Computed values

According to hybrid DFT (HSE06), a Mn atom occupying a Si lattice site in 4H-silicon carbide (4H polytype, charge -2, spin 5/2, on the hexagonal site of Si, about C3v symmetry, nucleus: Mn with 4 C at 2.06 to 2.07 Å, part of the defect and with the most spin) (remark: not checked against measurements) has a ⁵⁵Mn NQCC (eQV_zz/h) of 2.64 MHz and an asymmetry of the EFG tensor of 0.00.